Calculations on an O atom (bonded to 2 In, 1 Ga and 1 Zn; 3.38 Å from the defect) at an O vacancy (charge 0; the missing O was bonded to 2 In and 1 Zn; nearest metals Zn at 1.7 Å, In at 1.9 Å, In at 2.1 Å, In at 3.3 Å and Zn at 3.5 Å) in amorphous In-Ga-Zn oxide (In:Ga:Zn = 2:1:3) with HSE06 on r2SCAN geometries (remark: such values missed their lab check; a learned potential made the glass; it may ionize in a larger cell) yield a ¹⁷O QCC (C_Q) of 3.89 MHz.

With r2SCAN meta-GGA, we obtain for the 18 Zn atoms in amorphous indium gallium zinc oxide with an atomic ratio of In:Ga:Zn = 1:2:1 (quenched structure 4, no defects) (remark: not checked against measurements; a learned potential made the glass) a one-sigma scatter of initial-state 1s BE shifts among Zn atoms of 0.29 eV, a min. Zn 1s ΔE_B (initial state, vs. mean) of -0.56 eV and a maximum initial-state Zn 1s binding-energy shift relative to the mean over these atoms of 0.46 eV.

Calculations on the gas-phase reaction Al(N(CH3)2)3 → Al(N(CH3)2) + CH3N(CH3)N(CH3)CH3 with PBE0-D3(BJ) (remark: not checked against measurements) yield an enthalpy of reaction at 298 K of 347.7 kJ/mol and a reaction entropy ΔS at T = 298 K and p = 1 bar of 167 J/(mol K).

With r2SCAN meta-GGA, we obtain for a complex of C replacing Si and Ge replacing Si in beta-silicon nitride (space group P6_3/m) (net charge 0 e) a Bader charge on a single N atom at 0.9 Å from the defect centre of -1.61 e, a Bader charge on a single N atom at 1.8 Å from the defect centre of -1.85 e, an average net Bader charge of 2 nitrogen atoms at a distance of 2.5 Å from the defect centre of -2.10 e, a Bader charge on a single Si atom at 2.6 Å from the defect centre of 3.10 e, an average net Bader charge of 2 nitrogen atoms at a distance of 2.6 Å from the defect centre of -1.84 e and an average net Bader charge of 2 silicon atoms at a distance of 3.0 Å from the defect centre of 3.10 e.

With r2SCAN+rVV10, we obtain for the reaction Mg-O + H2O → Mg-OH + H-O of one molecule with one Mg-O bond in a-CaMgSi2O6 (bond with the minimum transition-state energy among those sampled) (remark: barely checked against measurements; a learned potential made the glass; probably about 0.2 eV too low, to judge by coupled cluster on molecules; the search is unsure in glasses with a metal; the molecule may have easier ways to react; the attacked bond doesn't fully break; includes the molecule's move from another atom, where it may react more easily) a barrier height from the molecule's lowest-energy configuration adjacent to the bond of 0.32 eV.

With rev-vdW-DF2, we obtain for an isolated Au adatom on the clean, Ti-terminated TiN(111) surface (remark: the same calculation in r2SCAN+rVV10 missed its lab check on metal adatoms; the program warned about an electronic state) an adatom adsorption energy E_ads (gas-phase atom as zero, negative if bound) of -4.325 eV.

Calculations on a Ga atom (bonded to 4 O at 1.80 to 1.93 Å) in amorphous InGaZnO4 with a low mass density of 5.53 g cm⁻³ (quenched structure 4, no defects) with r2SCAN with semicore states (remark: such values missed their lab check; a learned potential made the glass) yield a nuclear quadrupole coupling constant C_Q of ⁷¹Ga of 19.4 MHz.

With PBEsol on r2SCAN+rVV10 geometries, we obtain for rock-salt MgO with 1 Be for Mg in 16 formula units ((001) film clamped to the lattice of VN, space group Cm, pseudocubic axes a ≤ b) (remark: not checked against measurements) an average Born effective charge of Mg along the a axis of 1.94 e, a mean Born effective charge Z*_bb of Mg of 1.94 e, a ⟨Z*_cc⟩ of Mg of 1.97 e, an average Born effective charge of Be along the a axis of 2.11 e, a mean Born effective charge Z*_bb of Be of 2.11 e and a ⟨Z*_cc⟩ of Be of 2.02 e.

With rev-vdW-DF2, we obtain for the C2H5* → CH3* + CH2* step on the ScSi(010) slab with Sc and Si in its terminating layer (bulk axis order c < a < b) a C···C distance in the TS, breaking bond of 2.22 Å, an imaginary frequency of the transition state (magnitude, rigid slab) of 458 cm⁻¹, a net adsorbate charge at the transition state from Bader analysis of -1.11 e and a ZPE difference between transition state and initial state of -0.15 eV.

With r2SCAN meta-GGA, we obtain for a suspended 0.83 nm diameter [10-10]-oriented nanowire of hexagonal WC (tungsten carbide) (space group P-6m2) (26 atoms per unit cell, composition W13C13) (remark: magnetic here, unlike the bulk, perhaps spuriously) an average change in bond distances from the unrelaxed bulk cut to the optimized geometry of -3.1 % and a maximum transverse internuclear separation d_max in the wire of 7.4 Å.

Calculations on interstitial C in baddeleyite-type hafnium oxide (spin magnetic moments of 1 and 0 μB in charge states -1 and -2, respectively, metastable in charge state -1) with r2SCAN meta-GGA (remark: one charge is never the lowest (negative U); the host also self-traps holes; from an extrapolated curve; such barriers missed their lab check, and real ones can be far lower) yield a classical barrier to hole trapping by the defect in charge state -2, from configuration-coordinate curves of 0.75 eV.

With PBEsol ΔSCF on r2SCAN+rVV10 geometries, we obtain for an N atom (bonded to 4 W of the surface) of reacted NO (split into N (on W) and O (on W)) on clean W(110) surface (adsorbed at an areal density of 0.88/nm²) (remark: not checked against measurements; other products may be lower) a XPS chemical shift of N 1s vs. N bonded to 3 H in NH3(g) (adsorbate-free surface work function added) of -3.65 eV.

Calculations on the reaction RuCp2 → C10H9Ru* + H* (by C-H scission; RuCp2 = bis(cyclopentadienyl)ruthenium) at a full inhibitor layer of aniline (bound by aniline → C6H6N* + ½ H2; 5.4 per nm²), less one molecule per cell, on clean Cu(111) surface (surface cell area 1.48 nm²) with rev-vdW-DF2//r2SCAN+rVV10 (remark: not checked against measurements) yield an E(adsorbed products) − E(separated reactants) of 2.33 eV.

With r2SCAN on HSE06 geometries, we obtain for a complex of a vacant Ga site and a vacant P site in GaP (gallium phosphide) (charge -3, spin 1/2, about Cs symmetry, nucleus: Ga with 3 P at 2.39 to 2.41 Å, with the most spin) (remark: the isotropic part lacks core polarization; in a test radical the isotropic part was over 25% off the all-electron value) an A_iso(⁶⁹Ga) of 2275 MHz and an anisotropic part (A∥ − a_iso)/2 of the ⁶⁹Ga hyperfine interaction of 73.7 MHz.

Calculations on subsurface interstitial P under the Al-terminated θ-CuAl2(001) surface (1.4 P atoms/nm², most stable site 2.15 to 4.3 Å deep) with BEEF-vdW on rescaled rev-vdW-DF2 geometries (remark: the same calculation in rev-vdW-DF2 missed its lab check on pure metals; a whole plane shifted sideways, so it may depend on the slab's size; metastable, as a structure with a displaced host atom lies lower) yield an energy change on absorbing one phosphorus atom from PH3 gas, leaving 3/2 H2 in the gas phase (negative if energy is released) of 1.24 eV and a relative energy vs. surface P of 2.65 eV.

Calculations on the reaction O-[C4H12NSi]* + Mo(NtBu)2(NMe2)2 → O-Mo(NtBu)2(NMe2)* + [C4H12NSi]NMe2 (Mo(NtBu)2(NMe2)2 = bis(tert-butylimido)bis(dimethylamido)molybdenum) at a full inhibitor layer of bis(dimethylamino)dimethylsilane (bound by SiMe2(NMe2)2 + H* → SiC4H12N* + C2H7N; 1.8 per nm²) on OH-terminated amorphous Al2O3 (7.2 OH nm⁻²) (surface cell area 1.11 nm²) with ωB97M-V//r2SCAN+rVV10 (remark: not checked against measurements; one patch of a glass that a learned potential made; the separated products may be too high; the slab has a lower form) yield a ΔE, separated reactants → separated products of 0.24 eV.

Calculations on interstitial F in ScAl (space group Pm-3m) (most stable site, F next to 2 Al and 4 Sc, F taken from F2 gas) with RPBE on rescaled r2SCAN geometries (remark: not checked against measurements) yield an E_sol (no ZPE) of -2.52 eV and a ZPE-corrected solution energy (ZPE from r2SCAN) of -2.52 eV.

With RPA+rSE@PBEsol//r2SCAN+rVV10, we obtain for HF adsorbed on a free monolayer of MoS2 (coverage 0.72 per nm², intact) (remark: not checked against measurements; probably bound too strongly, as single excitations are large) an adsorption energy (negative if bound) of -0.12 eV.

Calculations on Os replacing Zr in monoclinic zirconia (space group P2_1/c) (total magnetization (μB): 1 for q = +3, 2 for q = +2) with HISS (remark: the host itself traps this carrier about as well; this method missed its lab check) yield a (3+/2+) CTL above the VBM of 0.82 eV and a (3+/2+) CTL below the CBM of 5.32 eV.

With r2SCAN with semicore states, we obtain for a Ga atom (bonded to 4 O at 1.80 to 1.85 Å) in amorphous indium gallium zinc oxide with an atomic ratio of In:Ga:Zn = 1:1:4 (quenched structure 1, no defects) (remark: such values missed their lab check; a learned potential made the glass) a nuclear quadrupole coupling constant C_Q of ⁷¹Ga of -16.2 MHz.

Calculations on the etch step (*O)Si(CH3)3 + SF4(g) → (*O)SiF(CH3)2 + CH3(SF3)(g) (SF4 replacing CH3) on tetragonal α-cristobalite SiO2(101) slab covered by 2.4 OSi(CH3)3 and 2.4 OH per nm² (1.63 nm² supercell) with r2SCAN+rVV10 (remark: not checked against measurements) yield an adsorption energy E_ads prior to reaction, with negative values for exothermic adsorption of -0.34 eV, an E_rxn, isolated reactants to isolated products of -1.94 eV, a reaction energy ΔE = E(separated products) − E(separated reactants), best site found of -2.17 eV and an energy of the adsorbed product state with respect to the separated reactants of -2.55 eV.

Calculations on CH3* → CH2* + H* on the Si-terminated tetragonal WSi2(112) surface with harmonic transition-state theory on r2SCAN+rVV10//rev-vdW-DF2 (remark: the same calculation in rev-vdW-DF2 missed its lab check on barriers; the surface itself rearranges) yield a decadic logarithm of the forward rate coefficient in s⁻¹ at 200 °C of -3.0, a decadic logarithm of the forward rate coefficient in s⁻¹ at 300 °C of -0.4, a decadic logarithm of the forward rate coefficient in s⁻¹ at 400 °C of 1.5 and a base-10 logarithm of the per-site reverse rate constant in s⁻¹ at 300 °C and unit coverages of 2.8.

Calculations on CH2NH adsorbed on Ru(10-11) with rev-vdW-DF2 (remark: this method missed its lab check) yield an adsorption energy E_ads (negative = bound) of -2.44 eV and a formation energy w.r.t. CH4(g) + NH3(g) + H2(g) of -0.03 eV.

With B3LYP-D4/C-PCM with 12 explicit outer waters, we obtain for aqueous-phase C5H9NO2 (singlet, protonated at amine N; ligand, in any protonation state: L-prolinate) a mean number of solute–H···OH₂ hydrogen bonds to the outer waters of 1 and an average number of H-bonds accepted from outer-shell waters of 4.